We ran DFT (LDA) on LaY [R-3m] (at 4 GPa) and found that its density is 6.710 g/cm3, its average nearest-neighbor distance ⟨d_NN⟩ is 3.386 Å and its shortest interatomic distance involving Y is 3.386 Å.